Ba2AuP (R-3m), (11-20) surface, 4.6 Å film / PBEsol / surface energy per unit area 0.52 J m⁻²
AuAl(101) surface (P4/nmm), film thickness 8.8 Å / vdW-DF-cx (remark: doubtful: it includes the strain energy of another functional's geometry) / surface energy per unit area 1.53 J m⁻²
BaCuCrAs2 (I-4m2), (100) surface, 4.1 Å film / WC (remark: doubtful: it includes the strain energy of another functional's geometry) / surface energy per unit area 0.92 J m⁻²
Cd2ZnSeTe2(010) surface (Cmc21), film thickness 3.8 Å / PET-MAD-S 1.6+D3(BJ) (machine-learned potential) / surface energy per unit area 0.35 J m⁻²
Ca2HgSn(110) surface (Fm-3m), film thickness 16.0 Å / rev-vdW-DF2 (remark: doubtful: it includes the strain energy of another functional's geometry) / surface energy per unit area 0.73 J m⁻²
In2PSb(010) surface (Cm), film thickness 10.9 Å / r²SCAN / surface energy per unit area 0.51 J m⁻²
Mg3Rh2NiIn3(10-10) surface (P-62m), film thickness 13.1 Å / GAM (remark: doubtful: it includes the strain energy of another functional's geometry) / surface energy per unit area 1.29 J m⁻²
Ag4TeSe5(110) surface (I4/m), film thickness 18.5 Å / optB88-vdW (remark: doubtful: it includes the strain energy of another functional's geometry) / surface energy per unit area 0.57 J m⁻²